1. Ti2WTa3C6 in P-1, neutral tantalum-on-titanium antisite defect, 24-atom simulation cell: r²SCAN DOS near EF (about ±0.4 eV) 0.291 states/eV per atom
2. RhAl2 in Fm-3m: rSCAN DOS near EF (about ±0.4 eV) 0.433 states/eV per atom